{"compound": "the reaction CHCCHCCHO* + O* → CHCCHCCO* + OH* on Rh(100)", "method": "RPBE//rev-vdW-DF2", "E_act vs. separately adsorbed reactants [eV]": 1.01}
{"compound": "the reaction RuF5* + Al* → RuF4* + AlF* on Ru(0001) precovered with 13.8 Al per nm²", "system": "1.02 nm² cell", "method": "optB88-vdW//rev-vdW-DF2", "remark": "the same calculation in rev-vdW-DF2 missed its lab check on clean surfaces' barriers; an adsorbed state may be short-lived; it may split as it lands; the surface itself rearranges; the barrier may be too high, as the path starts above the reactants' lowest state; further bonds break past the saddle", "E_act vs. separately adsorbed reactants [eV]": 1.12}
{"compound": "reaction Hf(N(CH3)2)3(Cp)* + H* → Hf(N(CH3)2)2(Cp)* + HN(CH3)2* on Si-terminated HfSi(210) (axes b < c < a)", "method": "r2SCAN+rVV10//rev-vdW-DF2", "remark": "the same calculation in rev-vdW-DF2 missed its lab check; only an estimate, as no saddle converged", "E_act vs. separately adsorbed reactants [eV]": 1.66}
{"compound": "reaction Ir(C2H4)2(acac)* + O* → Ir(CH3C(O)CC(CH3)O)(C2H4)2* + OH* on Ir(111) precovered with 7.4 O per nm²", "system": "1.61 nm² cell, acac: acetylacetonate", "method": "optB88-vdW//rev-vdW-DF2", "remark": "the same calculation in rev-vdW-DF2 missed its lab check on clean surfaces' barriers", "E_act vs. separately adsorbed reactants [eV]": 1.39}